r2SCAN+U predicts that rhombohedral TiMn2CoO6 (space group R3, #146) has a rms displacement at 298 K (O, c) of 0.078 Å and a rms displacement at 298 K (O, perpendicular to c) of 0.072 Å.
HSE06 + SOC predicts that holes in the valence band of stibnite (antimony trisulfide) has a Seebeck coefficient at 600 K (doping 1e+18 per cm³) of 639 μV/K, a Seebeck coefficient at 600 K (doping 1e+19 per cm³) of 443 μV/K, a Seebeck coefficient at 600 K (doping 1e+20 per cm³) of 261 μV/K and a Seebeck coefficient at 600 K (doping 1e+21 per cm³) of 118 μV/K.